First-principles data

HgCd3Se4 in P-43m | an independent-particle absorption spectrum (r2SCAN, shifted to HSE06's gap) | theoretical absorption onset offset E_onset − Eg 0.02 eV
Mg₃CdSe₄ in P4̄3m, no. 215, gap: HSE06, wavelength: 589, thickness: 500 | an independent-particle absorption spectrum (r2SCAN+rVV10, shifted to HSE06's gap) | theoretical absorption onset offset E_onset − Eg 0.02 eV | n(589 nm) 2.28 | double refraction for 589 nm light 0.000
PZN in Cm, no. 8, gap: HSE06, wavelength: 589, thickness: 500 | an independent-particle absorption spectrum (r2SCAN, shifted to HSE06's gap) | theoretical absorption onset offset E_onset − Eg 0.53 eV | n(589 nm) 2.45 | double refraction for 589 nm light 0.100 [lab value: Pb3ZnNb2O9 (perovskite): refractive index = 2.5 (single crystal, at 632.8 nm, in the basal plane, 293 K); Pb3ZnNb2O9 (rhombohedral, R3m): size of the birefringence = 0.013 (single crystal, 298 K, optically positive, no applied field)]
KNaNbOF5 in P4/nmm | an independent-particle absorption spectrum (r2SCAN, shifted to HSE06's gap) | theoretical absorption onset offset E_onset − Eg 0.12 eV | double refraction for 589 nm light 0.137 | n(589 nm) 1.50
Sr₂TmTaO₆ in Imm2, no. 44, gap: G0W0, wavelength: 193, thickness: 500 | an independent-particle absorption spectrum (r2SCAN, shifted to G0W0's gap) (remark: 4f levels left out) | theoretical absorption onset offset E_onset − Eg 0.37 eV | n(193 nm) 2.56 | double refraction for 193 nm light 0.017
Sr₂TmNbO₆ in Imm2, no. 44, gap: HSE06, wavelength: 193, thickness: 500 | an independent-particle absorption spectrum (r2SCAN, shifted to HSE06's gap) (remark: 4f levels left out) | theoretical absorption onset offset E_onset − Eg 0.36 eV | n(193 nm) 2.29 | double refraction for 193 nm light 0.023
Ge₃TeSe₂ in P3m1, no. 156 | an independent-particle absorption spectrum (r2SCAN, shifted to HSE06's gap) | theoretical absorption onset offset E_onset − Eg 0.15 eV | double refraction for 589 nm light 0.208 | n(589 nm) 5.91
InSbSe in Pm | an independent-particle absorption spectrum (r2SCAN+rVV10, shifted to HSE06's gap) | theoretical absorption onset offset E_onset − Eg 0.44 eV | double refraction for 589 nm light 0.397 | n(589 nm) 3.42
AuPS₄ in P1̄, no. 2 | an independent-particle absorption spectrum (r2SCAN, shifted to HSE06's gap) | theoretical absorption onset offset E_onset − Eg 0.50 eV | double refraction for 589 nm light 1.030 | n(589 nm) 2.80
chalcostibite copper antimony disulphide in Pnma, no. 62, gap: HSE06, wavelength: 589, thickness: 500 | an independent-particle absorption spectrum (r2SCAN+rVV10, shifted to HSE06's gap) | theoretical absorption onset offset E_onset − Eg 0.11 eV | n(589 nm) 4.05 | double refraction for 589 nm light 0.211
Ca₃SbBO₃ in P6₃/mmc, no. 194, gap: G0W0, wavelength: 589, thickness: 500 | an independent-particle absorption spectrum (r2SCAN, shifted to G0W0's gap) | theoretical absorption onset offset E_onset − Eg 0.22 eV | n(589 nm) 2.28 | double refraction for 589 nm light 0.075
Li2SrGeTe4 in I-42m, gap: HSE06, wavelength: 589, thickness: 500 | an independent-particle absorption spectrum (r2SCAN, shifted to HSE06's gap) | theoretical absorption onset offset E_onset − Eg 1.25 eV | n(589 nm) 2.98 | double refraction for 589 nm light 0.128
barium zinc oxysulfide in Cmcm, no. 63, gap: HSE06, wavelength: 589, thickness: 500 | an independent-particle absorption spectrum (r2SCAN, shifted to HSE06's gap) | theoretical absorption onset offset E_onset − Eg 0.63 eV | n(589 nm) 2.21 | double refraction for 589 nm light 0.176
YAgW₂O₈ in C2/m, no. 12 | an independent-particle absorption spectrum (r2SCAN, shifted to HSE06's gap) | theoretical absorption onset offset E_onset − Eg 0.19 eV | double refraction for 589 nm light 0.051 | n(589 nm) 2.17
LiNbO3-type zinc tin trioxide | an independent-particle absorption spectrum (r2SCAN, shifted to HSE06's gap) | theoretical absorption onset offset E_onset − Eg 0.58 eV | double refraction for 589 nm light 0.034 | n(589 nm) 2.02
BaBi₂O₆ in P3̄1m, no. 162 | an independent-particle absorption spectrum (r2SCAN, shifted to HSE06's gap) | theoretical absorption onset offset E_onset − Eg 0.50 eV
dugganite-type Pb₃Zn₃V₂TeO₁₄, gap: HSE06, wavelength: 589, thickness: 500 | an independent-particle absorption spectrum (r2SCAN, shifted to HSE06's gap) | theoretical absorption onset offset E_onset − Eg 0.45 eV | n(589 nm) 2.08 | double refraction for 589 nm light 0.008 [lab value: Pb3Zn3V2TeO14 (cheremnykhite): refractive index = 1.986 (at 589 nm, least principal value)]
TiNb₃O₆ in R3̄, no. 148, gap: HSE06, wavelength: 589, thickness: 500 | an independent-particle absorption spectrum (r2SCAN, shifted to HSE06's gap) | theoretical absorption onset offset E_onset − Eg 0.17 eV | n(589 nm) 3.53 | double refraction for 589 nm light 0.398
MgCdTe₂ in P4̄m2, no. 115 | an independent-particle absorption spectrum (r2SCAN+rVV10, shifted to HSE06's gap) | theoretical absorption onset offset E_onset − Eg 0.04 eV | double refraction for 589 nm light 0.008 | n(589 nm) 2.69
TiSnO₄ in Cmmm, no. 65, gap: HSE06, wavelength: 589, thickness: 500 | an independent-particle absorption spectrum (r2SCAN, shifted to HSE06's gap) | theoretical absorption onset offset E_onset − Eg 0.71 eV | n(589 nm) 2.22 | double refraction for 589 nm light 0.209
In4SnS8 in R3m, gap: own, wavelength: 589, thickness: 500 | DFT-r2SCAN | theoretical absorption onset offset E_onset − Eg 0.97 eV | theoretical Kane energy parameter of the lowest vertical band-to-band transition 0.11 eV | n(589 nm) 2.73 | double refraction for 589 nm light 0.026
BiCuP₂Se₆ in R3̄, no. 148, gap: HSE06, wavelength: 589, thickness: 500 | an independent-particle absorption spectrum (r2SCAN+rVV10, shifted to HSE06's gap) | theoretical absorption onset offset E_onset − Eg 0.29 eV | n(589 nm) 3.56 | double refraction for 589 nm light 0.697
garnet-type Sr₃Sc₂Ge₃O₁₂ | an independent-particle absorption spectrum (r2SCAN, shifted to HSE06's gap) | theoretical absorption onset offset E_onset − Eg 0.18 eV | double refraction for 589 nm light 0.000 | n(589 nm) 1.84
Ga₃O₃N in R3̄m, no. 166 | an independent-particle absorption spectrum (r2SCAN+rVV10, shifted to HSE06's gap) | theoretical absorption onset offset E_onset − Eg 0.76 eV | double refraction for 589 nm light 0.036 | n(589 nm) 2.05